First-principles data

interface of β-(Al0.25Ga0.75)2O3 with β-(Al0.375Ga0.625)2O3 on a (010) β-(Al0.25Ga0.75)2O3 substrate | a dielectric-dependent hybrid with spin–orbit coupling | electron barrier from the first layer into the second 0.292 eV | calculated first layer's gap 5.583 eV | calculated second layer's gap 5.912 eV
RbHoSe₂ (0001) on top of Ba₂OTe (001) | r²SCAN+rVV10 | work of separation 0.18 J/m² | shortest distance across 3.66 Å | interface dipole -0.59 eV
Fm-3m TiC(100) on P21 HfZrO4(001) [ferroelectric hafnia (100)] | r²SCAN+rVV10 (remark: this method failed a lab check: work of separation) | work of separation 2.05 J/m²
NaScO₂ (101̄4) on top of CdTe (110) | r²SCAN+rVV10 | work of separation 0.37 J/m² | shortest distance across 2.25 Å | interface dipole -1.06 eV
LaH₂ on top of diamond (001) | r²SCAN | interface energy 3.26 J/m²
Bi₂Ti₄O₁₁ (100)/Bi₂Te₂S (0001) junction | r²SCAN+rVV10 with HSE06 band edges | valence offset (film less substrate) -1.44 eV
LaH₂ (110) on top of LaSeF (101̄0) | r²SCAN+rVV10 (remark: this method failed a lab check: work of separation) | work of separation 0.81 J/m²
Pt₃W/a-SiO₂ | r²SCAN with HSE06 band edges (remark: a learned potential made the glass; doubtful) | hole barrier 4.387 eV
V(110) on La2SiO5(−101) (X1 oxyorthosilicate structure) | r²SCAN+rVV10 with HSE06 band edges | electron barrier 1.97 eV
MgO (100)/PbZrO₃ (001) junction | r²SCAN+rVV10 with HSE06 band edges | valence offset (film less substrate) -0.52 eV | conduction offset (film less substrate) 2.64 eV
P-4m2 InGaSb2(001) [zincblende (100)] on F-43m CuI(110) | r²SCAN+rVV10 with HSE06 band edges | valence offset (film less substrate) 0.65 eV | conduction offset (film less substrate) -1.79 eV
TaN (112̄0) (P6̄m2) on top of ferroelectric orthorhombic ZrO₂ (210) | r²SCAN+rVV10 | shortest distance across 1.96 Å | interface dipole 1.52 eV